First-principles data

monoclinic HfO2 [P21/c], interstitial W, charge -3, spin 1/2, about C1 symmetry, nucleus: O with 3 Hf at 2.05 to 2.09 Å, 3.0 Å from the atom with the most spin; HSE06 (remark: this charge is never the stable one); isotropic ¹⁷O hyperfine coupling a -39.9 MHz; axial ¹⁷O hyperfine coupling b (A∥ = a + 2b) -8.10 MHz; quadrupole coupling eQVzz/h of ¹⁷O 0.97 MHz; field-gradient asymmetry η 0.81; net spin on the atom (in its Voronoi cell) 0.089 electrons; net s spin on the atom (in its PAW sphere) 0.005 electrons
gas-phase dissociative electron attachment e⁻ + Rh(C5Me5)(cod) → Rh(cod) + C5Me5⁻, cod: 1,5-cyclooctadiene; B2GP-PLYP-D3(BJ)//ωB97X-D3(BJ) (remark: not checked against measurements); thermochemical threshold energy at 0 K 3.14 eV
ZnInGaO4 (IGZO) [No. 160], P replacing O (P_O), ordered crystal model, O site in a 3 Ga/1 Zn coordination shell, defect charge q = -1, N_def = 1×10^20 cm^-3, phonon-electron scattering omitted; HSE06 (partly with r2SCAN force constants) + T-matrix and Boltzmann transport (remark: the same calculation in r2SCAN missed its lab check on dopants that give free carriers; the defect's scattering is probably a little low; the real, disordered material conducts heat much less well); lattice thermal conductivity at 300 K (perpendicular to c) 18.0 W/(m K); lattice thermal conductivity at 300 K (along c) 14.0 W/(m K)
amorphous SiO2 with 4.1 OH per nm², reaction O-H* + AlMe3 → O-AlMe2* + CH4 (first ligand exchange), 1.45 nm² cell; rev-vdW-DF2//r2SCAN+rVV10 (remark: not checked against measurements; one patch of a glass that a learned potential made); adsorption energy before reaction (negative if bound) -0.98 eV; reaction energy (from the separated reactants to the separated products) -2.35 eV; reaction energy (from the separated reactants to the separated products, at the best site found) -2.55 eV; reaction energy (from the separated reactants to the adsorbed products, before desorption) -2.43 eV; desorption energy of the gaseous product 0.08 eV
reaction HCl + Si(OH)3(OSi(OH)3) → SiCl(OH)3 + Si(OH)4 in aqueous solution, non-ionized species at 1 mol·L⁻¹ in pure water, solvent not modeled explicitly; r2SCAN-D4/SMD//B3LYP-D4 (remark: checked against only a few measurements); Gibbs energy of reaction at 25 °C 8.6 kJ/mol
Si(111), with one H on each top Si atom, etch step (*Si)SiF3 + H(g) → *Si• + SiHF3(g) (H• breaking the last Si-Si back bond), 1.15 nm² cell; r2SCAN+rVV10; zero-point correction to the reaction energy (from the separated reactants to the separated products) 0.21 eV
perovskite LaScO3, (001) film at -1% biaxial strain, space group P21/m; PBEsol (remark: not checked against measurements); lowest zone-center optical phonon (20-atom cell, no LO-TO splitting) 91 cm-1; highest zone-center optical phonon (20-atom cell, no LO-TO splitting) 672 cm-1
CH3C(CH3)NH2(a) → CH3C(CH2)NH2(a) + H(a) on the Rh(111) facet; rev-vdW-DF2 (remark: this method missed its lab check); activation barrier from the adsorbed reactant 0.57 eV